PBEsol gives tetragonal Ag2Si2Sr (space group I4/mmm) (remark: without LO-TO splitting) a maximum zone-center phonon frequency (no LO-TO splitting) of 407 cm⁻¹.